[vdW-DF-cx] Zr₂VC₂N (space group P3̄m1, #164) (remark: doubtful: it includes the strain energy of another functional's geometry): formation enthalpy = -1.26 eV/atom
[r2SCAN+SOC] TaMoN₂ (space group Pmm2, #25): formation enthalpy = -0.87 eV/atom
[r²SCAN] orthorhombic indium monosulfide (remark: doubtful: it relaxed to a cell whose proportions differ from the given one's by over 8%): formation enthalpy = -0.70 eV/atom [experimental value: formation enthalpy = -33.6 kcal/mol (298 K, combustion calorimetry)]
[PBEsol] Ba₂Nb₂O₇ (space group C2/m, #12): formation enthalpy = -2.89 eV/atom
[PET-OMat-S (machine-learned potential)] Y₄Fe₄BC₃ (space group I4mm, #107): formation enthalpy = -0.30 eV/atom
[OFR2] ZrTi₂Ru₃ (space group P4/mmm, #123): formation enthalpy = -0.71 eV/atom
[SCAN] Ca₂ZrMnO₆ (space group Fm3̄m, #225) (remark: not the ground state; doubtful: it includes the strain energy of another functional's geometry): formation enthalpy = -3.11 eV/atom
[SevenNet-0 (machine-learned potential)] GaAlAs₂Sb₄ (space group Cm, #8): formation enthalpy = 0.04 eV/atom
[HSE06] Ag₃CuAl₂ (space group P3m1, #156): formation enthalpy = 0.03 eV/atom
[PET-OMAD-S (machine-learned potential)] Zr₃MoSi₂Ge₂ (space group Pmm2, #25): formation enthalpy = -0.49 eV/atom
[PBEsol+D3(BJ)] RbNaCdS₂ (space group I4̄m2, #119) (remark: doubtful: it includes the strain energy of another functional's geometry): formation enthalpy = -1.02 eV/atom
[r²SCAN] BaAuO2 (space group P63/mmc): formation enthalpy = -1.48 eV/atom
[vdW-DF-C09] LiBa₂TiO₆ (space group Fm3̄m, #225) (remark: doubtful: it includes the strain energy of another functional's geometry): formation enthalpy = -2.59 eV/atom
[SevenNet-0 (machine-learned potential)] Cd₄S₃Te (space group Cmmm, #65): formation enthalpy = -0.41 eV/atom
[r²SCAN] LiAg₃Sr₄As₄ (space group I4̄2m, #121): formation enthalpy = -0.94 eV/atom
[r²SCAN] Be4ZnSe5 (space group R3m): formation enthalpy = -0.89 eV/atom
[LDA] Pb₂SeTe (space group Pmmn, #59) (remark: doubtful: it includes the strain energy of another functional's geometry): formation enthalpy = -0.37 eV/atom
[mBEEF] BaSnN₂ (space group I4̄2d, #122) (remark: doubtful: it includes the strain energy of another functional's geometry): formation enthalpy = -0.40 eV/atom
[r²SCAN] NaErO₂ (space group I4₁/amd, #141): formation enthalpy = -3.00 eV/atom
[HSE06] Pd₃Pt₃Ag₂ (space group P2/m, #10): formation enthalpy = -0.05 eV/atom
[r²SCAN] sphene (calcium titanium silicate) (space group C2/c, #15): formation enthalpy = -3.33 eV/atom [experimental value: CaTiSiO5 (P21/c): formation enthalpy = -613.6 kcal/mol, or -3.326 eV/atom (298 K)]
[r²SCAN] Ga₂AlPN₂ (space group Imm2, #44): formation enthalpy = -0.60 eV/atom
[HSE06] YCu₂GeSi (space group I4mm, #107): formation enthalpy = -0.61 eV/atom
[BLYP] Sc₂HfZn (space group P4/mmm, #123) (remark: doubtful: it includes the strain energy of another functional's geometry): formation enthalpy = -0.19 eV/atom
[r²SCAN] BaLaSc₂O₆ (space group Fm3̄m, #225): formation enthalpy = -3.33 eV/atom
[PBEsol] CdZn2Se2Te (space group P3m1): formation enthalpy = -0.48 eV/atom
[LDA] RbKNaTaSe₄ (space group I4̄, #82) (remark: doubtful: it includes the strain energy of another functional's geometry): formation enthalpy = -0.99 eV/atom
[HSE06+D3(BJ)] ZnSb₂Se (space group R3m, #160): formation enthalpy = -0.26 eV/atom
[PBEsol] CdPbSn₂Te₄ (space group P2/m, #10): formation enthalpy = -0.29 eV/atom
[RPA@r2SCAN] Mg₃ZnO₄ (space group R3̄m, #166): formation enthalpy = -2.71 eV/atom
[LDA] K₂ScInO₄ (space group P2/m, #10): formation enthalpy = -2.46 eV/atom
[HSE06] Ti₂InN (space group R3m, #160) (remark: doubtful: it includes the strain energy of another functional's geometry): formation enthalpy = -1.14 eV/atom